Formula & Space group & System & Theory & E$_f$ [eV atom⁻¹] \\
\hline
ZrTi5C3 & C2/m & - & r2SCAN & -0.68 \\
MgSc$_2$HfSe$_6$ & R3 & no spin & r2SCAN+rVV10 & -1.74 \\